Simulation summary

Within RPBE, a (001)-oriented orthorhombic PtGe₂ surface [Pnnm] is found to have a WF of 4.46 eV.